Computed values

formula	symmetry	functional	computed bandgap energy [eV]
Mo4Ag	I4/m, no. 87	HISS	0.00
Ti5Zn2Al	I4/mmm, no. 139	r²SCAN	0.00
Ti2Cu2Co2ZnAl	P-4m2, no. 115	MS0	0.00
La2CCl2	P-3m1	HSE06+D3(BJ)	1.05